With optB88-vdW on rev-vdW-DF2 geometries, we obtain for an ordered monolayer of the carboxylic acid C13H10O2 (R-COOH → RCOO* + ½ H2, R = biphenyl-4-yl) on clean (110) facet of RuAl (remark: this kind of calculation missed its lab check; r2SCAN+rVV10's magnetism here may be an artefact) a grafting density σ with the lower energy per molecule (tested at 3.19 and 3.99) of 3.99 molecules/nm².